DFT results

rev-vdW-DF2//r2SCAN+rVV10 gives HfCl4 adsorbed on a full inhibitor layer of butanethiol (bound by BuSH → C4H9S* + ½ H2; 6.1 per nm²) on clean Cu(111) (in-plane cell area 1.48 nm²) (remark: not checked against measurements) an adsorption energy for molecular (undissociated) adsorption, negative if favorable of -0.29 eV. CCSD(T)//PBE0-D3(BJ) predicts that the gas-phase reaction NbCl5 + H2 → NbHCl4 + HCl (remark: not checked against measurements) has a reaction enthalpy change, ΔH$_{rxn}$ (298 K) of 88.8 kJ/mol. non-spin-polarized r2SCAN+rVV10//rev-vdW-DF2 predicts that the reaction B2* → 2 B* on NiSi(111) (remark: the same calculation in rev-vdW-DF2 missed its lab check; these minima needn't be the lowest) has a forward barrier height from the neighboring reactant-side minimum to the saddle point of 0.367 eV and a reverse activation barrier from the local minimum immediately after the transition state of 0.084 eV. LAK on r2SCAN geometries predicts that a Zn atom (bonded to 5 O; 3.87 Å from the defect) at an O vacancy holding one H (charge +1; as H on metal; the missing O was bonded to 2 In and 1 Ga; nearest metals Ga at 1.9 Å, In at 2.1 Å, In at 2.5 Å, Ga at 3.5 Å and In at 3.5 Å) in amorphous InGaZnO$_4$ quenched at 270 K/ps (remark: such values missed their lab check; a learned potential made the glass) has a ⁶⁷Zn quadrupole coupling C_Q (eQV_zz/h) of 25.7 MHz. ωB97X-D3(BJ) predicts that gaseous GeH2Br2⁻ (doublet, anion of: dibromogermane) has a q$_{Hirshfeld}$(Ge) of 0.06 e, a Hirshfeld atomic charge of each H of -0.10 e, a Hirshfeld atomic charge of each Br of -0.43 e, a Hirshfeld spin population on the Ge atom of 0.54, a Hirshfeld spin density on each hydrogen atom of 0.04 and a Hirshfeld spin density on each bromine atom of 0.19. r2SCAN+rVV10 predicts that one Cr atom on unsupported monolayer h-BN with one missing B atom (as-landed position, N$_{sheet}$ = 71 with PBC) has an E$_{HOMO}$ − E$_{vac}$ (atom side) of -5.04 eV and a bottom empty electronic level, measured from the vacuum level on the side where the atom sits of -2.24 eV. CCSD(T)//PBE0-D3(BJ) gives the gas-phase reaction GaH3(thf) → GaH3 + THF (thf: tetrahydrofuran) a bond dissociation enthalpy at 298 K of 73.0 kJ/mol. HSE06 ΔSCF on r2SCAN geometries gives interstitial Li in alpha-quartz SiO2 (space group P3221) (charge +1, atom: O with 2 Si at 1.65 Å and 1 Li at 1.98 Å, 2.0 Å from the defect) (remark: such values missed their lab check) an O 1s core-electron binding energy shift (ΔCEBE) relative to the pristine lattice of 1.50 eV. DFT (r2SCAN) gives a Si dangling bond back-bonded to three N atoms near the interface of Si$_3$N$_4$ on the polar faces of GaN (1.0 Å into the amorphous Si3N4 from interface 2, the N face, (000-1), of GaN against Si3N4, total charge 0, reaction: Si-H + H2O → Si-OH + H2) (remark: one path at one site in one model; only H's modes are counted; not checked against measurements) a zero-point energy contribution to the forward reaction barrier for hydrogen (¹H) of -0.173 eV, a change in forward barrier height due to zero-point energy, deuterated of -0.122 eV, a ZPE correction to the reverse activation energy (H) of -0.046 eV, a ΔE$_{ZPE}$,rev (D) of -0.032 eV, a ZPE correction to ΔE$_{rxn}$ with ordinary hydrogen (protium) of -0.127 eV and a ZPE correction to the reaction energy (D) of -0.090 eV. ωB97M(2) with measured sublimation enthalpies predicts that the reaction Ru(MeCp)2(g) + CH3CH(CH3)OH(g) → Ru(s) + CH3C(CH3)O(g) + 4 CH3CCH(g) (remark: the same calculation in ωB97M-V missed its lab check) has a reaction enthalpy ΔH at T = 298 K of 7.24 eV. DFT (r2SCAN) predicts that Be/Zr co-substituted wurtzite AlN with cation-site fractions of 8.33% Be and 8.33% Zr (fully relaxed, single Al$_{40}$Be$_4$Zr$_4$N$_{48}$ SQS) (remark: the same calculation in r2SCAN+rVV10 missed its lab check) has an ε$_∞$ perpendicular to c of 4.60 and an extraordinary component of the high-frequency dielectric tensor, E ∥ c of 4.86. rev-vdW-DF2 predicts that C$_2$H$_6$(ads) → C$_2$H$_5$(ads) + H(ads) on the Mo(321) surface has a TS C···H distance (bond cleavage) of 1.38 Å, a rigid-slab imaginary frequency at the first-order saddle point, given as a positive number of 765 cm⁻¹, a Bader charge on the adsorbate in the transition state (net) of -0.27 e and a zero-point energy contribution to the forward activation barrier of -0.15 eV. ωB97M-V//ωB97X-D3(BJ) predicts that the gas-phase dissociation GaCl3(NCMe)⁻ (in loosely held pieces) → GaCl2(NCMe)⁻ (as loosely held pieces) + Cl (NCMe: acetonitrile) (remark: not checked against measurements) has a fragmentation energy at 0 K of 2.89 eV. B3LYP-D4/C-PCM predicts that the first intermediate in the aqueous cleavage of the Si-H bond of Si(GeH3)2(SiH3)-H (a cluster model of SiGe) by OH⁻ (3 further explicit waters, etchant at 1 mol/L, associative path; at this point: adduct) has a distance between the central Si and the leaving H of 1.484 Å, an interatomic distance between Si and O in the new bond of 1.786 Å and an angle between the newly formed bond and the leaving-group bond of 93 degrees. RPBE on r2SCAN geometries gives a primary N recoil in N$_4$Si$_3$ (beta-Si$_3$N$_4$, struck atom on a threefold rotation axis, 3 bonds to Si, box of 182 atoms at 0 K, initial kinetic energy 17.2 eV directed at approx. 3° to [0001], 87° from the vector to a bonded atom, N atom 2.9 Å ahead and 0.1 Å off the recoil line, single simulation) (remark: not checked against measurements) a maximum potential energy along the trajectory relative to the perfect crystal of 14.06 eV. DFT (LDA) gives rutile TiO$_2$ (I$\bar{4}$ phase, (001) film under 50% of the coherent epitaxial strain for WO$_2$) (remark: not checked against measurements) a deformation energy vs. the unstressed lattice of 74.5 meV per formula unit, a mean in-plane stress (positive for tension) of 10.0 GPa and an applied in-plane strain ε$_∥$ (biaxial, tensile > 0) of 3.38 %. r2SCAN ΔSCF on r2SCAN+rVV10 geometries predicts that a C atom (bonded to 3 H and N; one of 4 alike) of intact adsorbed SiMe2(NMe2)2 on bare TiSi$_2$ (001) substrate (C54 phase) (surface concentration Γ = 0.64 nm⁻²) (remark: its lab check passed, but had no case like this; the thin slab distorts; the surface is metastable, as it has a lower form) has a C 1s core-electron binding energy (CEBE) from E$_F$ on a scale anchored to one measured line of 286.31 eV. ωB97M-V without VV10//ωB97X-D3(BJ) predicts that gaseous WO(NH2) (name: amidooxotungsten) has a total dipole moment of 3.93 D. r2SCAN on HSE06 geometries gives interstitial O next to interstitial O in monoclinic ZrO2 (space group P21/c) (charge +1, spin 1/2, about C1 symmetry, nucleus: O with 1 O at 1.45 Å and 3 Zr at 2.14 to 2.37 Å, part of the defect, 3.83 Å from the atom with the most spin) a ¹⁷O NQCC of -17.3 MHz and an atomic spin population (Voronoi partitioning) of -0.001 electrons. ωB97M-V/SMD//B3LYP-D4 with 12 explicit outer waters and a learned potential's vibrations predicts that the aqueous conversion of [Hf(C2F3O2)(OH)3(H2O)3] (capped octahedral, singlet, ligand bound by 1 carboxyl O) to [Hf(C2F3O2)(OH)3(H2O)2] (octahedral, singlet, ligand bound by 1 carboxyl O) (balanced by liquid water; ligand, in any protonation state: trifluoroacetate) (remark: not checked against measurements; unsure by about 10 kJ/mol) has a Gibbs energy change under standard-state conditions at 25 °C of 2.0 kJ/mol. B3LYP-D4/C-PCM with no outer waters predicts that aqueous [In(C2O4)2(H2O)2]⁻ (distorted octahedral, singlet, ligand bound by 4 carboxyl O; ligand, in any protonation state: oxalate) has a d$_{min}$(In–O_carboxyl) of 2.154 Å, a longest bond distance between In and a carboxyl O of the ligand of 2.169 Å and an In–OH₂ distance of 2.249 Å. DFT (r2SCAN) gives wurtzite Al$_{0.67}$Sc$_{0.33}$N:Ge with 18.8% cation-site substitution and 6.25% of cation sites vacant for charge compensation (zero stress, single Al$_{20}$Sc$_{16}$Ge$_9$N$_{48}$ SQS, lowest-energy unconstrained switching path found, 48 f.u. reversed) (remark: not checked against measurements) an activation barrier for ferroelectric switching of 50.2 meV per formula unit. LAK on r2SCAN geometries predicts that an O atom (bonded to 1 In and 3 Zn at 2.01 to 2.11 Å) in amorphous phase of In-Ga-Zn-O with 1:1:2 cation stoichiometry (defect-free, melt-quenched sample 4) (remark: such values missed their lab check; a learned potential made the glass) has a nuclear quadrupole coupling constant C_Q of ¹⁷O of -3.14 MHz. ωB97M-V/SMD//B3LYP-D4 predicts that the attack of H$_3$PO$_4$(aq) that breaks the Si–N bond of Si(NH$_2$)$_3$-N(SiH$_3$)$_2$ (a cluster representing silicon nitride) (1 M etchant, 3 more waters treated explicitly, associative channel) (remark: this method missed its lab check; probably overstates the barrier, as another protonated group would leave first; ωB97M-V's Si-N barriers are far below those from measured etch rates) has a gas-phase electronic term ΔE‡_gas of the Gibbs energy of activation at 25 °C of 151.0 kJ/mol, a continuum solvation correction ΔΔG_solv to the free-energy barrier at 25 °C of -70.5 kJ/mol, a zero-point vibrational energy (ZPVE) contribution to the Gibbs energy of activation at 25 °C of -12.3 kJ/mol, a thermal enthalpy contribution to the Gibbs free energy of activation at 25 °C of -4.1 kJ/mol and an entropy term (-TΔS) of the free energy barrier at 25 °C of 9.1 kJ/mol.